Calculations on the 36 Ga atoms in indium gallium oxide (amorphous, 1 In per 1 Ga) (non-defective cell, melt-quench realization 6) with r2SCAN with semicore states (remark: such values missed their lab check; a learned potential made the glass) yield an overall mean magnitude of the ⁷¹Ga NMR quadrupolar coupling C_Q of 19.1 MHz, a mean absolute ⁷¹Ga quadrupolar coupling constant C_Q over the 17 sites coordinated by 4 O atoms of 18.4 MHz and a mean absolute ⁷¹Ga quadrupolar coupling constant C_Q over the 17 sites coordinated by 5 O atoms of 19.6 MHz.
With LAK on r2SCAN geometries, we obtain for the 60 Ga atoms in indium gallium oxide (amorphous, 1 In per 5 Ga) (non-defective cell, melt-quench realization 4) (remark: such values missed their lab check; a learned potential made the glass) an overall mean magnitude of the ⁷¹Ga NMR quadrupolar coupling C_Q of 18.7 MHz, a mean absolute ⁷¹Ga quadrupolar coupling constant C_Q over the 36 sites coordinated by 4 O atoms of 19.1 MHz and a mean absolute ⁷¹Ga quadrupolar coupling constant C_Q over the 23 sites coordinated by 5 O atoms of 18.5 MHz.
With LAK on r2SCAN geometries, we obtain for the 48 Ga atoms in amorphous multicomponent oxide with In, Ga and Zn cations in a mole ratio of 1:4:1 (non-defective cell, melt-quench realization 6) (remark: such values missed their lab check; a learned potential made the glass) an overall mean magnitude of the ⁷¹Ga NMR quadrupolar coupling C_Q of 16.2 MHz, a mean absolute ⁷¹Ga quadrupolar coupling constant C_Q over the 36 sites coordinated by 4 O atoms of 16.4 MHz and a mean absolute ⁷¹Ga quadrupolar coupling constant C_Q over the 11 sites coordinated by 5 O atoms of 15.2 MHz.
Calculations on the 21 Ga atoms in amorphous multicomponent oxide with In, Ga and Zn cations in a mole ratio of 1:3:6 (non-defective cell, melt-quench realization 6) with r2SCAN with semicore states (remark: such values missed their lab check; a learned potential made the glass) yield an overall mean magnitude of the ⁷¹Ga NMR quadrupolar coupling C_Q of 20.1 MHz and a mean absolute ⁷¹Ga quadrupolar coupling constant C_Q over the 19 sites coordinated by 4 O atoms of 20.5 MHz.